Crystal; Symmetry; Case; Functional; Remark; Result
Cs2Sr2BrCl5; I4/mmm; -; DFT (PBEsol); -; E_form -2.29 eV per atom
ReNCl4 (rhenium nitride tetrachloride); I4; +1.6% [001] uniaxial strain; r2SCAN+rVV10; -; average strain perpendicular to the loading direction -0.438 %
Mn3GaN (manganese gallium nitride); Pm-3m; -0.8% equibiaxial strain in (001); r2SCAN meta-GGA; -; total magnetic moment per atom 1.64 Bohr magnetons per atom
lanthanum cadmium germanide La2CdGe; Amm2; -; RPBE; -; E_form -0.55 eV per atom
Co-Ag-Ni compound CoAgNi; P3m1; -0.75% [0001] uniaxial strain; rev-vdW-DF2; doubtful; V/N 12.9 Å^3/atom
SnGe2S3; C2/m; -; MACE-MPA-0 (machine-learned potential); -; bulk modulus K 54 GPa
minium (red lead); -; -2% [100] uniaxial strain; PET-OMAD-S (machine-learned potential); -; "strain energy per atom 0.443 meV per atom; applied uniaxial stress (σ > 0 for tension) -0.267 GPa"
Cr2CN; R-3m; ferromagnetic; AM05; -; total magnetic moment per atom 0.77 Bohr magnetons per atom